DFT results

Task: estimate the PBEsol result for Ag2KCsO4 (C2) ((001) biaxial strain, ε_∥ = -3%, ε_⊥ = 0).
Answer: lowest optical phonon frequency at Γ (imaginary shown as negative) 59.07 cm⁻¹, mean electronic dielectric constant ε_∞ 4.039 and directionally averaged long-wavelength refractive index 2.010

Task: estimate the MACE-MPA-0 (machine-learned potential) result for AgNbZr2 (P4/mmm).
Answer: lowest optical phonon frequency at Γ (imaginary shown as negative) 98.87 cm⁻¹

Q: What does PET-OMat-S (machine-learned potential) give for CuRh2Y2 (Immm)?
A: The lowest optical phonon frequency at Γ (imaginary shown as negative) is 96.73 cm⁻¹.

Task: estimate the r2SCAN result for Bi3Mg4K2Cs2Sb (I4mm).
Answer: lowest optical phonon frequency at Γ (imaginary shown as negative) 51.68 cm⁻¹

Q: What does r2SCAN give for Ag2Ga2SSe3 (C2)?
A: The lowest optical phonon frequency at Γ (imaginary shown as negative) is 24.48 cm⁻¹.

Task: estimate the PET-OMat-S (machine-learned potential) result for Sn2Cd2P3Sb (C2).
Answer: lowest optical phonon frequency at Γ (imaginary shown as negative) 47.27 cm⁻¹

Q: What does r2SCAN give for Cs2Mg2SbBi (P4mm)?
A: The lowest optical phonon frequency at Γ (imaginary shown as negative) is 49.56 cm⁻¹, the directionally averaged lattice thermal conductivity κ_L at 300 K is 2.088 W/(m·K), the κ_L (⊥ c, 300 K) is 2.788 W/(m·K), the c-axis κ_lat at 300 K is 0.690 W/(m·K) and the directionally averaged lattice thermal conductivity at 300 K without isotope scattering is 2.113 W/(m·K).

Q: What does r2SCAN give for SnSi2CGe2 (Imm2)?
A: The lowest optical phonon frequency at Γ (imaginary shown as negative) is 49.77 cm⁻¹.

Q: What does r2SCAN give for Z-phase CrTaN (P4/nmm) (+1% isotropic strain within the (100) plane)?
A: The lowest optical phonon frequency at Γ (imaginary shown as negative) is 109.5 cm⁻¹.

Task: estimate the PBEsol result for Sb3AlN3As (Pm).
Answer: lowest optical phonon frequency at Γ (imaginary shown as negative) 42.36 cm⁻¹

Task: estimate the PBEsol result for NaPS2 (R3m).
Answer: lowest optical phonon frequency at Γ (imaginary shown as negative) -88.66 cm⁻¹, mean electronic dielectric constant ε_∞ 13.86 and directionally averaged long-wavelength refractive index 3.723

Task: estimate the r2SCAN result for HfY2MgO6 (R-3).
Answer: lowest optical phonon frequency at Γ (imaginary shown as negative) 119.4 cm⁻¹